Simulation summary

At the RPBE//rev-vdW-DF2 level, the reaction HCOOH* → HCO* + OH* on Rh(211) precovered with 1.7 (MeCp) per nm² (1.78 nm² of surface per periodic cell) (remark: not checked against measurements; the layer rearranges into a lower form than its reference; the layer has a lower arrangement that the search missed) shows a reaction energy (each species adsorbed separately) of -0.59 eV.

According to optB88-vdW//rev-vdW-DF2, the elementary step CNH2* + * → NH2* + C* on Pt(111) (remark: not checked against measurements) has a reaction energy (each species adsorbed separately) of 0.85 eV.

According to rev-vdW-DF2, *CH3O → *HCHO + *H on Ni2Al3(10-11) (Al-terminated) (remark: not checked against measurements) has a reaction energy (each species adsorbed separately) of 0.11 eV.

According to RPBE//rev-vdW-DF2, the reaction CH3* → CH2* + H* on Co/Si-terminated CoSi2(110) (remark: not checked against measurements) has a reaction energy (each species adsorbed separately) of 0.07 eV.

According to optB88-vdW//rev-vdW-DF2, SiCl2F2* → SiClF2* + Cl* on Si/Ti-terminated Ti5Si3(0001) (remark: not checked against measurements; the program warned about an electronic state) has a reaction energy (each species adsorbed separately) of -1.80 eV.

According to RPBE//rev-vdW-DF2, HCO* → CH* + O* on Hf/N-terminated HfN(100) (remark: not checked against measurements) has a reaction energy (each species adsorbed separately) of -0.04 eV.

At the RPBE//rev-vdW-DF2 level, Al(CH3)3Cl* → Al(CH3)3* + Cl* on Al/Cu-terminated η2-CuAl(001) (axes b < c < a) (remark: this method puts whole depositions too far uphill) shows a reaction energy (each species adsorbed separately) of -0.16 eV.

According to r²SCAN+rVV10//rev-vdW-DF2, the dissociation of adsorbed CH2CHCH(CH2)O into adsorbed CH2CCH(CH2)O and H on Ir(100) (remark: not checked against measurements) has a reaction energy (each species adsorbed separately) of -0.13 eV.

At the rev-vdW-DF2 level, the reaction Hf(CH3O)(MeCp)2* → Hf(CH3O)(MeCp)* + (MeCp)* on Si-terminated HfSi(210) (axes b < c < a) (remark: this method puts whole depositions too far uphill) shows a reaction energy (each species adsorbed separately) of -0.37 eV.

According to r²SCAN+rVV10//rev-vdW-DF2, the conversion of Ni(CH3C(O)CHC(CH2)O) to Ni plus CH3C(O)CHC(CH2)O (all adsorbed) on a NiAl(100) slab terminated by Al atoms (remark: this method puts whole depositions too far uphill) has a reaction energy (each species adsorbed separately) of -0.26 eV.

At the rev-vdW-DF2 level, the reaction CH3CH2OH* → CH3CHOH* + H* on Ru(0001) precovered with 1.3 hfac per nm² (1.59 nm² cell, hfac: hexafluoroacetylacetonate) (remark: not checked against measurements) shows a reaction energy (each species adsorbed separately) of 0.07 eV.

According to rev-vdW-DF2, N2H4* → NH2NH* + H* on Mo(321) precovered with 12.6 NH/nm² (1.11 nm² of surface per periodic cell) (remark: not checked against measurements) has a reaction energy (each species adsorbed separately) of -1.17 eV.